- In3Te (space group P4/mmm, #123): r2SCAN+rVV10 absorption cross section per particle volume (C_abs/V) for a small sphere immersed in water, 400 to 700 nm 9.5 μm²/μm³, absorption cross section per particle volume (C_abs/V) for a small sphere immersed in water, 700 to 1350 nm 2.7 μm²/μm³
- CoRh4Ir5 (space group P4/mmm, #123): DFT-r2SCAN calculated SOC-corrected band gap 0.00 eV
- MoPt2Cu (space group P4/mmm, #123): DFT-r2SCAN density of states at the Fermi level with spin-orbit coupling 0.53 per eV per atom
- KBiP4O12 (space group P2_1, #4): DFT-r2SCAN phosphorus 3p occupation number per atom 1.1, barycentre of the filled part of the P 3p band referenced to the valence band edge Ev -5.72 eV, oxygen 2p occupation number per atom 5.0, barycentre of the filled part of the O 2p band referenced to the valence band edge Ev -2.91 eV
- SrNiF4 (space group I4/mcm, #140): r2SCAN+U hole effective mass mh* in the (001) plane 10 m_e, hole effective mass along c 2.0 m_e
- K2MoI4O14 (space group C2/c, #15): DFT-r2SCAN electron effective mass along the c axis 0.77 m_e, electron effective mass me* along the b direction 3.7 m_e, effective mass of electrons normal to the (100) plane 26 m_e
- ScAg3 (space group Pmmn): DFT-r2SCAN (remark: metallic, and in good metals electrons carry most of the heat) carrier thermal conductivity at room temperature according to the Wiedemann–Franz law 59 W/m·K, K/μ 2.75, longitudinal wave speed cL 4.18 km/s, transverse wave speed cT 2.07 km/s, average speed of sound 2.32 km/s, θD 263 K, minimum lattice contribution to the thermal conductivity 0.67 W/m·K
- ordered Ge0.5Si0.5O2 (space group I-4, #82): r2SCAN with spin–orbit coupling valence-band spin-splitting energy 9 meV, conduction-band spin splitting 0.00 meV
- Rh2CuSb (space group Fm-3m): DFT-r2SCAN lightness in the CIE L*a*b* color space 74, CIE a* 6, b* (CIELAB color) 10, colour coordinate C* (CIELAB) 11
- Cs3Cu2MnBr8 (space group P-3m1, #164): r2SCAN+U+rVV10 bromine 4p occupation number per atom 5.6, occupied Br 4p band center relative to the Fermi level -2.53 eV
- Sr2Sb3 (space group P2_1/c, #14): r2SCAN+rVV10 K/μ 1.64, longitudinal wave speed cL 3.47 km/s, transverse wave speed cT 2.01 km/s, average speed of sound 2.23 km/s, θD 207 K, minimum lattice contribution to the thermal conductivity 0.40 W/m·K
- LiGa(SeO3)2 (space group I-42d, #122): r2SCAN with spin–orbit coupling r2SCAN band gap with spin-orbit coupling 5.04 eV